DFT results

1. N vacancy with added F near the interface of Si3N4 on the polar faces of GaN, amorphous Si3N4 on GaN(0001) (Ga face), interface no. 1, 1.5 Å from the interface into the Si3N4: DFT-HSE06 (remark: one site in one model; a metastable level; the defect moves or rebonds away from this site; this method missed its lab check) trap energy ET − EV for the +2/+1 transition, with respect to the GaN valence band 2.07 eV, trap energy ET − EV for the +1/0 transition, with respect to the GaN valence band 1.01 eV
2. a Ga vacancy near the interface of SiO2 on the polar faces of GaN, 3.9 Å into the GaN from interface 2, the N face, (000-1), of GaN against SiO2, at a site bonded to 4 N: TASK (remark: one site in one model; one charge is only metastable; the defect moves or rebonds away from this site; not converged with the cell's size; an unsure charge correction; the same calculation in HSE06 missed its lab check) trap energy ET − EV for the +4/+3 transition, with respect to the GaN valence band -0.36 eV